DFT results

With r2SCAN, we obtain for a neutral ruthenium-site vacancy (VRu) (next to 3 Al, 3 Ni, 3 Ru and 5 Ti) in Ti2Ru2NiAl (P3m1, no. 156) (supercell of 36 atoms) a density of states within about 0.4 eV of the Fermi energy of 0.660 states/eV per atom.
Calculations on the (010) Ge2Sb2SeTe4 surface (Cm, no. 8) (film 8.9 angstroms in thickness) with HSEsol yield a CBM depth below vacuum of 4.6 eV.
With r²SCAN+rVV10, we obtain for an isolated sheet of MnGeTe3 (R-3, no. 148) (2-layer slab) a work function Φ of 5.1 eV.
Calculations on HfZr2PdNiCuAl3 (Pm, no. 6) with BEEF-vdW yield a density of states within about 0.4 eV of the Fermi energy of 0.646 states/eV per atom and a formation energy referenced to the P-6 phases of Zr3PdNiCuAl3 and Hf3PdNiCuAl3 of -0.655 meV per atom.
With OFR2, we obtain for neutral antisite magnesium on the gallium sublattice (MgGa) in SrMg2AuGa (I4mm, no. 107) (pure-element reservoirs, 25-atom supercell) (remark: doubtful: it includes the strain energy of another functional's geometry) a formation energy of 0.8 eV.
With r2SCAN, we obtain for the (110) surface of Ti2CrCo (P4/mmm) (8.4 Å film) a density of states within about 0.2 eV of the Fermi energy of 0.802 states/eV per atom, a spin polarization P close to the Fermi level of -25.50 % and a largest local spin magnetic moment μ_spin of 3.121 μB.
Calculations on Sr6SiGeO2 (Pmn21, no. 31) with r2SCAN yield an orientationally averaged effective hole mass (harmonic average) of 0.201 mₑ and a formation energy referenced to the Pnma phases of Sr3SiO and Sr3GeO of 0.005 meV per atom.
Calculations on Zr substituting for Hf (9-fold site) in Hf3Ni2Ge3 (Cmcm) (16.7% Zr) with r2SCAN yield a density of states within about 0.4 eV of the Fermi energy of 0.508 states/eV per atom.